Simulation summary

Ni2CuPt3Nb6 [C2/m] (at 20 gigapascals) was studied in DFT (LDA), where its density of states within about 0.4 eV of the Fermi level equals 0.624 states/eV per atom.

TlAgTe2 [C2/m] was studied in DFT (r2SCAN), where its density of states within about 0.4 eV of the Fermi level equals 0.635 states/eV per atom and its highest zone-centre vibration of the computed cell equals 116.9 cm⁻¹.

CrMnTaS6 [Cm] was studied in DFT (PBEsol), where its density of states within about 0.4 eV of the Fermi level equals 0.265 states/eV per atom, its spin polarisation near the Fermi level equals 35.49 % and its largest spin moment on one atom equals 3.213 μB.

Within WC, FeMoCr2 [R-3m] is found to have a density of states within about 0.4 eV of the Fermi level of 1.125 states/eV per atom and a largest spin moment on one atom of 1.918 μB.

Within AM05, Mo6NbTaTi4 [Cm] is found to have a density of states within about 0.4 eV of the Fermi level of 0.919 states/eV per atom.

Tl2AlZn3Y3La3 [Imm2] was studied in DFT (r2SCAN), where its density of states within about 0.4 eV of the Fermi level equals 0.695 states/eV per atom.

CdZn3La2 [P-6m2] was studied in rSCAN, where its density of states within about 0.4 eV of the Fermi level equals 0.860 states/eV per atom.

Within hybrid DFT (HSE06), ZrHf2N2 [C2/m] is found to have a density of states within about 0.4 eV of the Fermi level of 0.261 states/eV per atom.

Within WC, SnNi4Ag [F-43m] is found to have a density of states within about 0.4 eV of the Fermi level of 1.106 states/eV per atom.

Within HSE06+D3(BJ), Pt2NiSe6 [R-3] is found to have a density of states within about 0.4 eV of the Fermi level of 0.282 states/eV per atom, a highest zone-centre vibration of the computed cell of 292.3 cm⁻¹ and an energy of mixing from NiSe2 and PtSe2 in the P-3m1 structure of 13.42 meV/atom.

AlCr2B2 [Cmmm] was studied in optB88-vdW+SOC, where its density of states within about 0.4 eV of the Fermi level equals 0.599 states/eV per atom.

Within revTPSS, GeSi9C2 [Pmm2] (under uniaxial strain of +2.4% in the [100] direction, other dimensions fixed) is found to have a density of states within about 0.4 eV of the Fermi level of 0.058 states/eV per atom.

La3Bi6SbAs2 [C2/m] (+1% biaxial strain in the (010) plane, other dimensions held) was studied in r²SCAN+SOC, where its density of states within about 0.4 eV of the Fermi level equals 0.600 states/eV per atom.

Zr2AlC [C2/m] was studied in DFT (r2SCAN), where its density of states within about 0.4 eV of the Fermi level equals 0.357 states/eV per atom and its highest zone-centre vibration of the computed cell equals 583.9 cm⁻¹.

Within hybrid DFT (HSE06), LiPd2Cu9 [P-3m1] is found to have a density of states within about 0.4 eV of the Fermi level of 0.218 states/eV per atom.

Within AM05, TiO [P-62m] is found to have a density of states within about 0.4 eV of the Fermi level of 0.286 states/eV per atom.

Within DFT (r2SCAN), In3Zr6CAs2 [Cm] is found to have a density of states within about 0.4 eV of the Fermi level of 0.463 states/eV per atom, a highest zone-centre vibration of the computed cell of 500.7 cm⁻¹ and an energy of mixing from Zr2InAs and Zr2InC in the R3m structure of 43.43 meV/atom.

Sn3Pt3LaBa2 [R32] was studied in MS-PBEl, where its density of states within about 0.4 eV of the Fermi level equals 0.696 states/eV per atom.

SnSi4Ge2C3 [Cm] was studied in DFT (LDA), where its density of states within about 0.4 eV of the Fermi level equals 0.095 states/eV per atom.

W3FeV4 [Im-3m] was studied in HISS, where its density of states within about 0.4 eV of the Fermi level equals 0.378 states/eV per atom and its highest zone-centre vibration of the computed cell equals 337.2 cm⁻¹.

Within DFT (LDA), ScTe2 [P-1] is found to have a density of states within about 0.4 eV of the Fermi level of 0.292 states/eV per atom.

Within DFT (PBEsol), Cu2Rh4ZrHf5 [I4/mmm] is found to have a density of states within about 0.4 eV of the Fermi level of 0.771 states/eV per atom, a highest zone-centre vibration of the computed cell of 188.9 cm⁻¹ and an energy of mixing from Hf3Rh2Cu and Zr3Rh2Cu in the P4/mmm structure of 5.890 meV/atom.

Within GAM, SrPdAuGe2 [F222] is found to have a density of states within about 0.4 eV of the Fermi level of 0.473 states/eV per atom.

Sc2ZrCo3 [P4/mmm] was studied in DFT (r2SCAN), where its density of states within about 0.4 eV of the Fermi level equals 0.405 states/eV per atom, its spin polarisation near the Fermi level equals 36.29 % and its largest spin moment on one atom equals 1.205 μB.